Calculations on one H2 molecule in a-SiC:H with 42 at.% H (modeled as Si$_{40}$C$_{44}$H$_{60}$) with transition-state theory on r2SCAN+rVV10 (remark: not checked against measurements; the glass is a bond-switching model; uncertain by an order of magnitude or more; a real film may be far more permeable) yield a log10 of the permeability in mol/(m s Pa) (dilute gas, 25 °C, median over 5 cells) of -27.6, a log10 of the permeability in mol/(m s Pa) (dilute gas, 200 °C, median over 5 cells) of -22.2 and a log10 of the permeability in mol/(m s Pa) (dilute gas, 400 °C, median over 5 cells) of -19.5. With r2SCAN+rVV10, we obtain for a free-standing (001) film of 6 cation layers cut from polar orthorhombic (Pca21) Hf0.5Zr0.5O2 (polar axis c, Hf and Zr in alternate planes, with 1 × (F⁻ added on the positive face and O replaced by F on the negative face) per 26 Å² cell) (remark: not checked against measurements) an effective coordination number in cation layer 1 (counted from the polarization's positive face) of 5.3, an effective coordination number in cation layer 2 (counted from the polarization's positive face) of 6.9, an effective coordination number in cation layer 3 (counted from the polarization's positive face) of 6.8, an effective coordination number in cation layer 4 (counted from the polarization's positive face) of 6.8, an effective coordination number in cation layer 5 (counted from the polarization's positive face) of 6.7 and an effective coordination number in cation layer 6 (counted from the polarization's positive face) of 5.8. Calculations on an O vacancy with added H and OH near the interface of HfO2/SiO2 on Si0.75Ge0.25(001) strained to Si (0.1 Å into the amorphous SiO2 from interface 1, the upper (001) face of Si0.75Ge0.25 against SiO2) with DFT (r2SCAN) (remark: one site in one model; this method missed its lab check) yield a Si-H bond length (charge state 0) of 1.492 Å, a harmonic Si-H stretch wavenumber (charge state 0) of 2128 cm-1, an anharmonic Si-H stretch wavenumber (charge state 0) of 2045 cm-1, a harmonic Si-D stretch wavenumber (charge state 0) of 1531 cm-1 and an anharmonic Si-D stretch wavenumber (charge state 0) of 1488 cm-1. Calculations on gaseous AlFI (name: fluoroiodoaluminium) with ωB97M-V//ωB97X-D3(BJ) yield a Al 3s share of the extra electron's orbital in the relaxed anion of 48 %, a I 5p share of the extra electron's orbital in the relaxed anion of 26 %, a Al 3p share of the extra electron's orbital in the relaxed anion of 17 %, a F 2p share of the extra electron's orbital in the relaxed anion of 4 %, a share of the extra electron's orbital in the relaxed anion that lies outside the free atoms' occupied shells of 5 % and a root-mean-square radius of the extra electron's orbital in the relaxed anion of 2.3 Å. With r2SCAN+rVV10, we obtain for Pd on N's site in free-standing monolayer h-BN a most stable charge with Fermi level in mid gap of 0.00 e. Calculations on the reaction N-H* + MoCl5 → N-MoCl4* + HCl at a full inhibitor layer of benzoic acid (bound by PhCOOH + NH2* → C7H5O2* + NH3; 4.3 per nm²) on amorphous Si3N4 with 4.3 NH2 and 4.3 NH per nm² (1.16 nm² cell, gas at 10 Pa) with transition-state theory on r2SCAN+rVV10 (remark: not checked against measurements; a higher saddle may lie on the way; an unconfirmed saddle; its edge-sharing tetrahedra may be unusually reactive; one patch of a glass that a learned potential made; the by-product is still bonded; the slab has a lower form; with estimated vibrations) yield a log10 of the reverse rate constant in s⁻¹ (400 °C) of 10.3. Calculations on gaseous GeH2F (name: fluorogermyl radical) with ωB97M-V//ωB97X-D3(BJ) yield a change in the cation's energy on relaxing from the neutral's geometry of -1.07 eV and a change in the anion's energy on relaxing from the neutral's geometry of -0.65 eV. Calculations on a vacancy–phosphorus defect pair (VC–PSi) in 4H-silicon carbide (4H polytype, charge +2, spin 1/2, on the quasi-cubic site of C and the quasi-cubic site of Si, about C3v symmetry, nucleus: C with 4 Si at 1.85 to 1.90 Å, 4.87 Å from the atom with the most spin, mean of 3 alike) with r2SCAN on HSE06 geometries yield a net spin on the atom (in its Voronoi cell) of 0.028 electrons.